Calculated properties

[DFT-LDA] Ca2MgSe3Te3Y3 (Cm): average DOS within approximately ±0.4 eV of the Fermi level = 0.454 states/eV per atom
[GFN1-xTB (tight binding)] CoNi3Si8 (Pm-3m), [110] axis strained uniaxially by -0.75%: cell volume per atom = 14.5 A^3/atom